Computed values

[PBEsol+SOC] TaMn₂Si(110) in Fm3̄m, 4.1 Å slab: surface energy per unit area = 2.6 J/m^2
[r2SCAN+D3(BJ)] Sc2TiO5 in Cmcm, (001) surface, 10.0 Å film: surface energy per unit area = 1.2 J/m^2
[PBEsol] ordered Sn₀.₂Ge₀.₈Se₀.₄Te₀.₆ in R3m, Sb-on-Se substitution (Sb_Se) (site 1 of 2), site fraction 1/8: ΔE_sub = 0.8 eV
[vdW-DF3-opt2] VMo₄Si₃(101) in I4/mcm, 10.7 Å slab: electronic density of states near the Fermi level (within about 0.2 eV) = 0.843 states/eV per atom
[r2SCAN+rVV10] ordered AlSCl₀.₅Br₀.₅ in Cm, Se-on-S substitution (Se_S) (site 2 of 2), site fraction 1/12: ΔE_sub = 0.5 eV
[r2SCAN] CsNaLaRuO6 in F-43m: electronic density of states near the Fermi level (within about 0.4 eV) = 0.519 states/eV per atom, mixing energy relative to Cs₂LaRuO₆ and Na₂LaRuO₆ in the Fm3̄m structure = 7.166 meV atom⁻¹
[PBEsol] Mg₂RuIn(0001) in P6₃/mmc, 4.2 Å slab: surface energy per unit area = 1.1 J/m^2
[PET-OMat-S (machine-learned potential)] ScMn3S4 in Pm-3m (remark: not the ground state): shear modulus (VRH average) = 43.75 GPa, polycrystalline Young's modulus (Hill) = 109.1 GPa, Γ-point frequency of the computational cell's topmost phonon branch = 310.5 1/cm, mixing energy relative to ScS and MnS in the Fm3̄m structure = -30.72 meV atom⁻¹, isotropic Poisson ratio (VRH) = 0.246, isotropic aggregate VP = 5.630 km/s
[BEEF-vdW] Lu₂NiGa in P4/mmm: electronic density of states near the Fermi level (within about 0.4 eV) = 0.549 states/eV per atom
[r2SCAN] ZnAg₄ in Immm: density = 9.909 g/cm³, average nearest-neighbour interatomic distance = 2.827 Å, mean nearest-neighbour (NN) distance of zinc for a coordination number of 12 = 2.844 Å
[r2SCAN] Rh₃CoNi₃Al₇ in P1, neutral Ni vacancy defect (Vac_Ni) (next to 8 Al, 2 Ni and 4 Rh), 28-atom cell, chemical potentials of the pure elements: formation energy = 0.6 eV
[LDA] CoCuAl₂ in Fm3̄m (remark: doubtful: it includes the strain energy of another functional's geometry): formation enthalpy = -0.4 eV/atom
[TASK] Na₂UI₆ in R3̄, 2D form, 2L: maximum spin magnetic moment on a single atom = 2.275 μ_B
[LDA] InAl2NP2 in I-4m2 (remark: doubtful: it includes the strain energy of another functional's geometry): formation enthalpy = -0.5 eV/atom
[HSE06+D3(BJ)] NbW₂Se₆ in Cm: theoretical band gap = 0.0 eV
[N12] ordered HgAl₃.₅In₀.₅Sb₄Te in Pm: electron band mass = 0.06 m_0